Simulation summary

orthorhombic BiSeBr (#62), at T = 300 K
functional: r2SCAN+rVV10
median velocity of phonons carrying heat along the best-conducting direction: 1.1 km s⁻¹
median τ of heat-carrying phonons along the κ_max direction: 7.7 ps

orthorhombic MnOF (#74), at T = 600 K
functional: r2SCAN+U
median velocity of phonons carrying heat along the best-conducting direction: 4.1 km s⁻¹
median τ of heat-carrying phonons along the κ_max direction: 2.0 ps

O3-NaScO₂, at T = 600 K
functional: r2SCAN
median vg (heat carriers, lowest-κ direction): 3.3 km s⁻¹
median lifetime of heat-carrying phonons along the direction of lowest thermal conductivity: 2.8 ps

orthorhombic Sr₂GaAlSe₅ (#36), at T = 300 K
functional: r2SCAN+rVV10
median vg (heat carriers, lowest-κ direction): 1.5 km s⁻¹
median lifetime of heat-carrying phonons along the direction of lowest thermal conductivity: 9.4 ps

triclinic Mg₇FeSi₄O₁₆ (#2), at T = 300 K
functional: r2SCAN+U
median velocity of phonons carrying heat along the best-conducting direction: 3.3 km s⁻¹
median τ of heat-carrying phonons along the κ_max direction: 6.7 ps

Cu3Nb2O8 (P-1), at 600 K
functional: r2SCAN
median vg (heat carriers, lowest-κ direction): 1.7 km s⁻¹
median lifetime of heat-carrying phonons along the direction of lowest thermal conductivity: 5.6 ps

orthorhombic La₂OS₂ (#36), at T = 300 K
functional: r2SCAN
median vg (heat carriers, lowest-κ direction): 1.9 km s⁻¹
median lifetime of heat-carrying phonons along the direction of lowest thermal conductivity: 10 ps

monoclinic NiGeSe₃ (#12), at T = 300 K
functional: r2SCAN+rVV10
median vg (heat carriers, lowest-κ direction): 0.85 km s⁻¹
median lifetime of heat-carrying phonons along the direction of lowest thermal conductivity: 25 ps

SrBiSbO6 (P-31c), at 600 K
functional: r2SCAN
median velocity of phonons carrying heat along the best-conducting direction: 2.1 km s⁻¹
median τ of heat-carrying phonons along the κ_max direction: 7.1 ps

trigonal MgAs₂O₆ (#162), at T = 300 K
functional: r2SCAN
median velocity of phonons carrying heat along the best-conducting direction: 3.5 km s⁻¹
median τ of heat-carrying phonons along the κ_max direction: 9.7 ps

tetragonal LaOCl (P4/nmm), at 600 K
functional: r2SCAN
median velocity of phonons carrying heat along the best-conducting direction: 2.1 km s⁻¹
median τ of heat-carrying phonons along the κ_max direction: 2.4 ps

monoclinic ordered In₀.₅Al₀.₅S (#12), at T = 300 K
functional: r2SCAN+rVV10
median vg (heat carriers, lowest-κ direction): 1.4 km s⁻¹
median lifetime of heat-carrying phonons along the direction of lowest thermal conductivity: 13 ps

orthorhombic Zr₂Se (#58), at T = 300 K
functional: r2SCAN
median vg (heat carriers, lowest-κ direction): 1.5 km s⁻¹
median lifetime of heat-carrying phonons along the direction of lowest thermal conductivity: 12 ps

hexagonal Ti₃AlC₂ (#194), at T = 300 K
functional: r2SCAN
median velocity of phonons carrying heat along the best-conducting direction: 2.8 km s⁻¹
median τ of heat-carrying phonons along the κ_max direction: 14 ps

orthorhombic ErSeI (#59), at T = 600 K
functional: r2SCAN+rVV10
median vg (heat carriers, lowest-κ direction): 0.80 km s⁻¹
median lifetime of heat-carrying phonons along the direction of lowest thermal conductivity: 8.5 ps

AgScW2O8 (C2/c), at 300 K
functional: r2SCAN
median vg (heat carriers, lowest-κ direction): 1.8 km s⁻¹
median lifetime of heat-carrying phonons along the direction of lowest thermal conductivity: 11 ps

Ca2HfS4 (Cmmm), at 300 K
functional: r2SCAN
median vg (heat carriers, lowest-κ direction): 1.9 km s⁻¹
median lifetime of heat-carrying phonons along the direction of lowest thermal conductivity: 13 ps

PbHfS3 (Pnma), at 300 K
functional: r2SCAN+rVV10
median vg (heat carriers, lowest-κ direction): 1.0 km s⁻¹
median lifetime of heat-carrying phonons along the direction of lowest thermal conductivity: 26 ps

triclinic TlPTeO₅ (#2), at T = 300 K
functional: r2SCAN
median vg (heat carriers, lowest-κ direction): 0.91 km s⁻¹
median lifetime of heat-carrying phonons along the direction of lowest thermal conductivity: 5.0 ps

tetragonal AuAl₅Te₈ (#111), at T = 300 K
functional: r2SCAN+rVV10
median velocity of phonons carrying heat along the best-conducting direction: 1.0 km s⁻¹
median τ of heat-carrying phonons along the κ_max direction: 7.4 ps

rhombohedral ordered Ga₀.₅Al₀.₅O (#166), at T = 300 K
functional: r2SCAN
remark: These force constants put the top of the spectrum at 736 cm⁻¹, where frozen waves give 822, so the fit is doubtful
median vg (heat carriers, lowest-κ direction): 4.1 km s⁻¹
median lifetime of heat-carrying phonons along the direction of lowest thermal conductivity: 46 ps

CaFe2O4-type BaLa₂O₄, at T = 300 K
functional: r2SCAN
median vg (heat carriers, lowest-κ direction): 1.8 km s⁻¹
median lifetime of heat-carrying phonons along the direction of lowest thermal conductivity: 14 ps

tetragonal BaCo₄Sb₂O₁₂ (#87), at T = 300 K
functional: r2SCAN+U
median vg (heat carriers, lowest-κ direction): 2.4 km s⁻¹
median lifetime of heat-carrying phonons along the direction of lowest thermal conductivity: 21 ps

LaBi3S6 (P21/m), at 300 K
functional: r2SCAN+rVV10
median vg (heat carriers, lowest-κ direction): 0.92 km s⁻¹
median lifetime of heat-carrying phonons along the direction of lowest thermal conductivity: 19 ps

Pt2SeS3 (C2/m), at 300 K
functional: r2SCAN+rVV10
median vg (heat carriers, lowest-κ direction): 0.97 km s⁻¹
median lifetime of heat-carrying phonons along the direction of lowest thermal conductivity: 100 ps

tetragonal Tb₂Ti₂O₅S₂ (#139), at T = 300 K
functional: r2SCAN
median vg (heat carriers, lowest-κ direction): 2.9 km s⁻¹
median lifetime of heat-carrying phonons along the direction of lowest thermal conductivity: 44 ps

tetragonal MnFeS₂ (#115), at T = 300 K
functional: r2SCAN+rVV10
median velocity of phonons carrying heat along the best-conducting direction: 2.3 km s⁻¹
median τ of heat-carrying phonons along the κ_max direction: 19 ps

Mo2SeS3 (P-6m2), at 600 K
functional: r2SCAN+rVV10
median vg (heat carriers, lowest-κ direction): 1.6 km s⁻¹
median lifetime of heat-carrying phonons along the direction of lowest thermal conductivity: 75 ps

tetragonal ErZnAsO (#129), at T = 600 K
functional: r2SCAN
median velocity of phonons carrying heat along the best-conducting direction: 1.8 km s⁻¹
median τ of heat-carrying phonons along the κ_max direction: 3.0 ps

monoclinic Nd₄Cu₂O₇ (#12), at T = 300 K
functional: r2SCAN
median velocity of phonons carrying heat along the best-conducting direction: 2.3 km s⁻¹
median τ of heat-carrying phonons along the κ_max direction: 2.3 ps

hexagonal InS (#194), at T = 300 K
functional: r2SCAN+rVV10
median vg (heat carriers, lowest-κ direction): 0.83 km s⁻¹
median lifetime of heat-carrying phonons along the direction of lowest thermal conductivity: 59 ps

orthorhombic PbLa₃VO₈ (#63), at T = 300 K
functional: r2SCAN
median velocity of phonons carrying heat along the best-conducting direction: 1.8 km s⁻¹
median τ of heat-carrying phonons along the κ_max direction: 7.1 ps